r²SCAN gives a (101̄0)-oriented surface of Au₂GaAlO₄ [No. 164] a γ_surf of 0.94 J m-2.

r²SCAN gives Li₂₉Mg₆Ni₄ [No. 139] a crystallographic density D_x of 1.30 g/cm³, an energy above the convex hull of competing phases of 29 meV per atom, a cohesive energy of 1.92 eV/atom and a density of states at the Fermi level of 0.45 per eV per atom.

r²SCAN gives Th3Sb2Te [Immm] a crystallographic density D_x of 9.19 g/cm³, an energy above the convex hull of competing phases of 16 meV per atom, a cohesive energy of 5.33 eV/atom and a density of states at the Fermi level of 0.80 per eV per atom.

r²SCAN predicts that a (001)-oriented surface of Na₂Li₂ZnTeO₆ [No. 70] has an ionisation energy of 4.39 eV.

r²SCAN gives Ca₁₂TcIr₁₁ [No. 162] a heat of formation of -0.35 eV/atom.

r2SCAN+rVV10 predicts that the (201) surface of Tl2ZnCl4 [Pnma] has a γ_surf of 0.28 J m-2.

r²SCAN predicts that CsTeOF5 [P1] has a heat of formation of -2.27 eV/atom.

r²SCAN gives InAs3O6 [P21] a heat of formation of -1.32 eV/atom.

r2SCAN+rVV10 predicts that Ta₄Se₉ [No. 38] has a heat of formation of -0.77 eV/atom.

r²SCAN predicts that Y₄Si₂O₇S₃ [No. 141] has a net magnetic moment μ of 0.00 μB/atom.

r²SCAN gives Mg₃Si₈O₁₉ [No. 15] a crystallographic density D_x of 2.77 g/cm³ and a cohesive energy of 6.22 eV/atom.

Experimentally, ZnO (P63mc) has a bulk modulus of 142.6 GPa (zincite, single crystal, 298 K, adiabatic, constant electric field). r²SCAN gives wurtzite ZnO a bulk modulus B of 150 GPa.